Formula, Space group, Method, Remark, Result
SrNi2P2, "P4/mmm, no. 123", r2SCAN meta-GGA, the magnetic order is undecided, total magnetic moment per atom 0.09 μB per atom
SrPtH3, I4/mcm, linear response in PBEsol, -, λ 0.45